DFT results

With r²SCAN+rVV10//rev-vdW-DF2, we obtain for H₂* → 2 H* on CH₂CHCH₂-precovered Rh(111) (3.0 CH₂CHCH₂/nm²) (slab cell with a surface area of 1.01 nm²) (remark: the same calculation in rev-vdW-DF2 missed its lab check on clean surfaces' barriers; the slab's lower magnetic state isn't used) an E_a,rev (from separately adsorbed products) of 0.75 eV, an E_TS relative to the gas-phase reactant of -0.50 eV and a change in transition-state energy from the clean surface, with both energies relative to the gas of 0.14 eV.